{"compound": "Al (fcc) sigma-3 (112)[1-10] symmetric tilt grain boundary containing F", "system": "one impurity atom per 0.78 nm²", "method": "r2SCAN meta-GGA", "remark": "not checked against measurements", "free-surface segregation energy from its most stable form, off the lattice sites beside an empty Al site, in bulk Al (negative if bound) (solute at its most stable site on either fracture surface) [eV]": -1.99}